| formula | space group | case | theory | result |
|---|---|---|---|---|
| MgZn$_{5}$Se$_{2}$Te$_{4}$ | P3m1 | - | M06-SX | calculated E$_{g}$^dir 1.756 eV |
| RhC$_{6}$N$_{6}$H$_{3}$ | P-31m | +2.4% (0001) biaxial strain, out-of-plane dimension fixed | Hartree-Fock | calculated E$_{g}$^dir 15.71 eV |
| LuTeF | P-1 | at the lattice parameters of InTeF | HSE06+D3(BJ) | calculated E$_{g}$^dir 3.087 eV |
| C$_{18}$H$_{4}$Cl$_{4}$N$_{4}$S$_{4}$ | P-1 | under an applied pressure of 2 GPa | HSE06+D3 | calculated E$_{g}$^dir 1.939 eV; harmonic mean of the directional hole effective masses 1.004 m_0 |